Q: What does GGA-PBEsol give for Nb₃W₃Zn₄ (space group #38) (biaxially strained by -1.2% in the (010) plane)?
A: The density of states within about 0.2 eV of the Fermi level is 0.403 states/eV per atom.

Q: What does LDA+U give for FePb2TaSe6 (space group Fm-3m)?
A: The density of states within about 0.2 eV of the Fermi level is 0.450 states/eV per atom, the spin polarisation near the Fermi level is -40.06 % and the largest spin moment on one atom is 3.668 μB.